DFT results

crystal; space group; case; functional; result
Mg3Y4Bi(11-20) slab; R-3m; t_film = 10.6 Å; PBEsol; E_surf 0.94 J/m^2
SrTeH6; C2/m; -; LDA; heat of formation 0.15 eV per atom
Sr2Pt3ZnGe4; C222; substitutional silicon on the germanium site (site 3 of 3), substitution level 1/12; r²SCAN; mean density of states in a window of roughly ±0.4 eV centred on EF 0.391 states/eV per atom
Ca4SmB3O10; Cm; substitutional strontium on the calcium site (site 1 of 2), substitution level 1/8; HSE06; "calculated HOMO-LUMO energy gap ΔEHL 4.540 eV; total spin magnetic moment of the cell 10 μ_B; highest spin magnetic moment among all atomic sites 4.873 μ_B"